1. (101) surface of α-cristobalite SiO2 with a single-silanol density of 4.9 nm⁻², surface O atom (bonded to Si, and to W of the adsorbate; 0.3 Å below the adsorbate-free surface's top heavy atom) beside the adsorbed product of the step O-WCl4* + BEt3 → O-WEtCl3* + BEt2Cl (earlier: WCl5 binds at O-H and loses Cl as HCl), θ = 0.61 nm⁻²: r2SCAN+rVV10 (remark: the product may have lower forms) d_O-Si 1.66 Å, O–W bond length to the adsorbate 1.84 Å